B3LYP-D4/C-PCM run on second transition state in the aqueous oxidation of the Si-C bond of Si(OH)2F-CH3 (a cluster model of a low-k organosilicate) by H2SO5, 3 further explicit waters, etchant at 1 mol/L, its parts already together, multistep oxidation; at this point: C-O forms, Si-C breaks, O-O breaks and H transfer finished: silicon–carbon separation along the bond to the leaving group = 1.975 Å, imaginary frequency magnitude = 560 cm^-1
PBEsol ΔSCF on r²SCAN+rVV10 geometries run on bare m-HfO2(001) surface, C atom (in C3H9Si; bonded to 3 H and Si; C-Si 1.86 Å; one of 2 alike) of reacted SiHMe3 (split into C3H9Si (on Hf and O) and H (on Hf)), at a coverage of 0.95/nm² (remark: its lab check passed, but had no case like this; the surface is metastable, as it has a lower form; other products may be lower) finished: C 1s core-level binding energy (CLBE, from the surface's pre-adsorption vacuum level, aligned to one measured peak) = 289.66 eV
DD-PBE0 on HSE06 geometries run on cassiterite (O2Sn), Y_Sn, charge 0, spin 1/2, about Cs symmetry, nucleus: Y with 6 O at 2.13 to 2.38 Å, part of the defect, 2.38 Å from the atom with the most spin (remark: the isotropic part lacks core polarization) finished: isotropic HFCC of ⁸⁹Y = 4.44 MHz, anisotropic ⁸⁹Y hyperfine parameter b (A∥ = a + 2b) = 0.20 MHz
HSE06 (relaxed in HSE06) + transition-state theory with r²SCAN prefactors run on interstitial H in amorphous In-Ga oxide (In:Ga = 1:1), 180-atom sample no. 7 (remark: a learned potential made the glass; the activation energy is too high, to judge by measurements) finished: log10 of the diffusion pre-exponential factor D0 in cm²/s, charge state +1, 100 to 400 °C = -0.9
B3LYP-D4/C-PCM run on intermediate in aqueous H2SO5 oxidation of the Si-Si bond of SiH(SiH3)(OH)-SiH3, a silicon cluster model, 3 further explicit waters, etchant at 1 mol/L, its parts already together, multistep oxidation; at this point: adduct finished: Si–Si distance to the leaving group = 2.348 Å
r²SCAN on HSE06 geometries run on 4H-CSi, S_C-N_i pair, 4H polytype, charge 0, spin 1/2, on the hexagonal site of C, about C1 symmetry, nucleus: Si with 4 C at 1.88 to 1.89 Å and 1 Si at 2.63 Å, 2.63 Å from the atom with the most spin (remark: this charge is never the stable one) finished: integrated spin magnetization in the atom's Voronoi volume = 0.058 electrons
DD-RSH-CAM run on tetragonal GeO2, Pt_Ge finished: spectral width of the emission at T = 300 K (e⁻ capture, initial q = +1) = 0.67 eV
rev-vdW-DF2 run on SiO2 (amorphous, surface OH: 4.1 nm⁻²), band of the twist of CH2 bonded to C and N (mixed with the wag of CH2 bonded to C and N; the higher in wavenumber of 2 such; one mode per cell) at the reacting site before the step O-H* + (O)2Hf(NEtMe)2* → (O)3Hf(NEtMe)* + HNEtMe (earlier: Hf(NEtMe)4 binds at O-H and loses NEtMe as HNEtMe, then the grafted group loses NEtMe as HNEtMe to another O-H), in-plane cell area of 1.5 nm² (remark: not checked against measurements; one small patch, and a learned potential made the glass) finished: surface-normal component of the infrared intensity per cell = 0.6 km/mol
r²SCAN+rVV10 on rescaled rev-vdW-DF2 geometries run on subsurface interstitial S under the N-terminated ε-TaN(10-11) surface, 1.2 S nm⁻², minimum-energy site for 2.15 Å ≤ depth ≤ 4.3 Å (remark: the same calculation in rev-vdW-DF2 missed its lab check on pure metals) finished: absorption energy E_abs (S from gaseous H2S minus H2, negative values exothermic) = 6.39 eV, relative energy vs. surface S = 9.59 eV
rev-vdW-DF2 run on clean Rh(111), band of the up-and-down vibration of H bonded to three Rh (one mode per cell) at the reacting site before the step Et* + H* → C2H6 (earlier: C2H6 dissociates at a bond to H), in-plane cell area of 1.0 nm² (remark: such values missed their lab check in r2SCAN+rVV10) finished: harmonic vibrational frequency = 1129 cm^-1
r²SCAN+rVV10 + transition-state theory with a kT/h prefactor run on a Ge dangling bond (backed by two Si and one Ge) near the interface of SiO2 on relaxed Si0.25Ge0.75(001), 1.4 Å into the Si0.25Ge0.75 from interface 1, total charge 0, reaction: Ge• + NH3 → Ge-NH2 + H (remark: one path at one site in one model; the released atom ends up bonded, not free; an end point may not be fully relaxed; the products have a lower arrangement; not checked against measurements) finished: log10(k_rev/s⁻¹) with zero-point energy correction at 125 °C = 5.2, log10(k_rev/s⁻¹) with zero-point energy correction at 400 °C = 8.6
RPBE on r²SCAN geometries run on CoSi2 (space group Fm-3m, cubic), vacancy-mediated migration of indium, substituting for Si, as a complex with a vacant Si site (remark: not checked against measurements; activation energies built on it missed their lab check) finished: in-plane migration barrier, (1-11) plane = 1.53 eV, upper-bound activation energy for migration in three dimensions = 1.53 eV, E_saddle,max (solute hops) − E_min (solute–vacancy pair) = 1.57 eV
r²SCAN run on V_N defect in the interface region of Si3N4 on Si(001), distance from interface 1 into the amorphous Si3N4: 0.3 Å (remark: one site in one model; one charge is only metastable; the defect moves or rebonds away from this site; the carrier is trapped on other atoms nearby; the same calculation in HSE06 missed its lab check) finished: trap energy ET − EV for the +1/0 transition, referenced to the Si valence band = 3.69 eV
LAK on r²SCAN geometries run on Cl-doped MgZnO2 (Pmc2₁) with 1.56% of the O sites replaced by Cl (6.6×10²⁰ cm⁻³), ordered alloy, periodic array of neutral dopants, site beside 2 Mg and 2 Zn, at the undoped r2SCAN lattice, site symmetry m, no spin-orbit coupling (remark: not checked against measurements; another form is close in energy, and other methods may prefer it) finished: Fermi level position above the CBM = 0.730 eV
r²SCAN on r²SCAN+rVV10 geometries run on clean Cu(111), intact adsorbed Sn(NMe2)4, at a coverage of 0.67/nm² (remark: partly dissociated, with a bond stretched by over 18%; at best metastable, as a reacted form is lower) finished: surface work function in the presence of the adsorbate = 4.23 eV
r²SCAN with semicore states run on amorphous In2O3, O atom (bonded to 3 In at 2.03 to 2.16 Å), non-defective cell, melt-quench realization 5 (remark: such values missed their lab check; a learned potential made the glass) finished: ¹⁷O quadrupole coupling C_Q (eQV_zz/h) = 4.36 MHz